Computed values

Ti₃WIrCu₅ [Amm2] / r²SCAN / formation energy -0.09 eV/atom
RbAgVF6 [Imma] / PBE+U / formation energy -2.69 eV/atom